DFT results

Compound  Symmetry  System  Theory  Remark  Defect formation enthalpy ΔHf [eV]
orthorhombic VW4Si10  #69  v_W[0] (site 2 of 2), pure-element reservoirs, 45-atom supercell  r²SCAN  -  3.76
rhombohedral InGa2P3  #146  P_Ga[0] (site 1 of 2), pure-element reservoirs, 24-atom supercell  GGA-PBEsol  -  2.24
monoclinic ZrTiSiGe  #6  Zr_Ti[0] (7-fold site), pure-element reservoirs, 32-atom supercell  r²SCAN  -  -0.42
orthorhombic Ba5Pt2In  #69  V_Ba[0] (14-fold site), pure-element reservoirs, 32-atom supercell  r2SCAN+rVV10  -  0.59
niccolite (nickel monoarsenide)  -  As_Ni[0], in the nickel-rich limit, using a cell of 32 atoms  GGA-PBEsol  -  2.83
orthorhombic PdNi3B2  #42  Pd_Ni[0] (site 2 of 2), pure-element reservoirs, 36-atom supercell  r2SCAN-L  doubtful: it includes the strain energy of another functional's geometry  0.83
trigonal ScPd2AgGa2  #164  V_Pd[0], pure-element reservoirs, 36-atom supercell  SevenNet-0 (machine-learned potential)  -  1.44
rhombohedral TiNb5C3  #146  V_Ti[0], pure-element reservoirs, 36-atom supercell  r2SCAN+D3(BJ)+SOC  doubtful: it includes the strain energy of another functional's geometry  5.47
orthorhombic CaMg3O4  #47  O_i[0], pure-element reservoirs, 32-atom supercell  TPSS  doubtful: it includes the strain energy of another functional's geometry  1.00
Mg2CuTeO6  P1  neutral O vacancy (site 1 of 6), 30-atom cell, from the pure elements  GGA-PBEsol  -  2.58
tetragonal MnRh4CuGa2  #123  Cu_Mn[0], pure-element reservoirs, 32-atom supercell  PET-OMat-S (machine-learned potential)  not the ground state  0.64
TiSnS4  P-3m1  neutral S vacancy (site 1 of 4), 36-atom cell, from the pure elements  PET-OMat-S+D3(BJ) (machine-learned potential)  -  1.89
orthorhombic Ti2SiGe  #47  Ge_Si[0], pure-element reservoirs, 32-atom supercell  r²SCAN  -  0.00
trigonal HfZrPtSe6  #156  Pt_Hf[0], pure-element reservoirs, 36-atom supercell  HSE  doubtful: it includes the strain energy of another functional's geometry  3.88
rhombohedral Li2MgZnN2  #160  V_Mg[0], pure-element reservoirs, 24-atom supercell  rMS-RPBEl  -  3.97
trigonal Cd5ZnS4Se2  #156  V_S[0] (site 1 of 4), pure-element reservoirs, 36-atom supercell  vdW-DF3-opt2  doubtful: it includes the strain energy of another functional's geometry  2.83